Formula	Space group	Theory	Remark	Heat of formation [eV per atom]
tetragonal Au6LiAgZn4	I4/mmm	mBEEF	doubtful: it includes the strain energy of another functional's geometry	-0.3
tetragonal Al7P2As2Sb3	I-4m2	PBEsol	-	-0.3